HSE06 hybrid DFT predicts that Ta6W5Co intermetallic in Immm, no. 71 has an average volume per atom of 16.4 Å³/atom.
vdW-DF-cx predicts that SbInO3 in Pnma, no. 62 has a computed direct gap Eg,dir of 1.812 eV.
HSE06 hybrid DFT predicts that Ti2SSeTe2 in R3m, no. 160 has a computed band-gap energy of 0.76 eV.
MVS predicts that BaLuCuAlO5 in P4mm, no. 99 has a 589 nm reflectivity of 5.726 %, a real refractive index (589 nm) of 1.605, an optical extinction coefficient at a wavelength of 589 nm of 0.156, a real refractive index (193 nm) of 2.245 and an optical extinction coefficient at a wavelength of 193 nm of 0.352.